Computed values

InGaSe2 in No. 12, atomically thin sheet, layer number N = 1 | HSE06+BSE | binding energy of the lowest zero-momentum exciton 0.520 eV
Cd5HgS3Se3 in No. 8, Zn_Cd (site 1 of 5), 1 out of 15 | r²SCAN | substitution energy E_sub -0.23 eV
TaTi6Nb5Al12 in No. 107 | PET-OMAD-S (machine-learned potential) | heat of formation -0.33 eV atom⁻¹
A15 V3Si in Pm-3n, Cr substituting for Si, 1 in 8 | r²SCAN | unit-cell edge length a 4.679 Å | mean dopant–neighbour distance over the 12 closest atoms 2.611 Å | relative change in mean atomic volume -0.220 %
Ti2Ta4Nb in No. 2, Ta_Nb^{0}, 35-atom supercell, elemental reference states | PET-MAD-S 1.6 (machine-learned potential) | defect formation enthalpy ΔH_f 0.04 eV
BaMgPdZn in R3m, Cd substituting for Mg, 1 in 8 | r²SCAN | unit-cell edge length a 4.645 Å | unit cell dimension c 17.01 Å | mean dopant–neighbour distance over the 6 closest atoms 2.737 Å | relative change in mean atomic volume -0.025 %
L10 VRh, (110) slab, t_film = 3.8 Å | r²SCAN | surface energy γ 2.74 J m⁻²
Ta4CoAl in No. 124 | MACE-MPA-0 (machine-learned potential) | bulk modulus K 218 GPa